- rock salt MgS (Fm-3m, #225): r2SCAN highest Γ-point phonon frequency of the simulation cell 239.2 1/cm
- Ga3AlSb4 (gallium aluminum antimonide) (Pm, #6): PBEsol highest Γ-point phonon frequency of the simulation cell 313.6 1/cm
- AlHg2CuSeS3 (Cm, #8): r2SCAN highest Γ-point phonon frequency of the simulation cell 408.1 1/cm, mixing enthalpy with respect to I-42m CuHg2AlS4 and I-42m CuHg2AlSe4 2.899 meV per atom
- Ti2SiC (P4/mmm, #123): PET-MAD-S 1.6 (machine-learned potential) highest Γ-point phonon frequency of the simulation cell 564.6 1/cm
- Mg2ZnO3 (magnesium zinc oxide) (P-3m1, #164): PBEsol highest Γ-point phonon frequency of the simulation cell 610.8 1/cm
- KRb2ScCl6 (R-3): r2SCAN highest Γ-point phonon frequency of the simulation cell 292.8 1/cm, mixing enthalpy with respect to R-3 K3ScCl6 and R-3 Rb3ScCl6 -12.95 meV per atom
- AlInSe2 (aluminum indium selenide) (Cm, #8): PBEsol highest Γ-point phonon frequency of the simulation cell 342.3 1/cm
- Pb3BaSb2O (I4mm, #107): PBEsol highest Γ-point phonon frequency of the simulation cell 266.0 1/cm